DFT results

HSE06 hybrid DFT predicts that a Te vacancy defect (Vac_Te) in zinc telluride (F-43m) (total magnetic moment 1 μB for q = +1 and 0 μB for q = 0) (remark: one charge is never the lowest (negative U); one vibration describes it poorly; such values missed their lab check) has a 1D effective phonon energy ħΩ, charge +1, +1/0 CCD of 7 meV, a HR factor, q = 0, starting at the q = +1 geometry of 70, a 1D effective phonon energy ħΩ, charge 0, +1/0 CCD of 19 meV and an emission linewidth at 0 K for electron capture by the +1 charge state of 0.13 eV.